Computed values

AlLaSr2O5 (P2_1/c, No. 14) was studied in r2SCAN+U ΔSCF, scaled to measurement, where its est. first 4f-to-5d transition energy of Ce(III) in absorption equals 2.95 eV. Within r2SCAN+rVV10, K2S11 (C2, No. 5) is found to have a ρ of 2.08 g cm⁻³, a signed distance to the hull of all other phases (positive above) of 50 meV atom⁻¹ and an E_coh of 3.08 eV/atom.